First-principles data

Ni_Co substitutional defect at the Σ5 (310)[001] symmetric tilt GB in CoSi2 (fluorite), Co substitutional site, 1.2 Å off the boundary plane, 1 solute/0.89 nm² by r2SCAN (remark: not checked against measurements) -> solute segregation energy, referenced to a substitutional site in bulk CoSi2 (negative values favour segregation) 0.11 eV